Computed values

Compound & System & Functional & Remark & Binding energy (positive if bound) relative to interstitial H 7.3 Å into the In0.5Ga0.5As (Fermi level at the VBM of In0.5Ga0.5As) [eV] & Binding energy (positive if bound) relative to interstitial H 7.3 Å into the In0.5Ga0.5As (Fermi level at mid-gap of In0.5Ga0.5As) [eV] & Binding energy (positive if bound) relative to interstitial H 7.3 Å into the In0.5Ga0.5As (Fermi level at the CBM of In0.5Ga0.5As) [eV] \\
\hline
a Ga dangling bond (backed by two As and one O) with added H near the interface of Al2O3 on cation-terminated In0.5Ga0.5As(001) & 0.3 Å into the In0.5Ga0.5As from interface 2, the lower cation-terminated (001) face of In0.5Ga0.5As against Al2O3 & HSE06 hybrid DFT & one site in one model; a lower structure may be missing; not checked against measurements & 0.21 & 0.73 & 1.25 \\